1. TaMoS4 (No. 6): r²SCAN+rVV10 calculated bandgap 0.00 eV
2. CaLuCuS3 (P21/m): HSEsol net magnetization 0.00 μ_B/atom
3. Sr4Mn2O7 (No. 12): r2SCAN mass density 5.26 g/cm3, signed distance to the hull of all other phases (positive above) -25 meV per atom, atomisation energy per atom 5.34 eV/atom
4. Fe5O6(OH)2 (Imm2): r2SCAN cell volume per atom 9.9 Å3/atom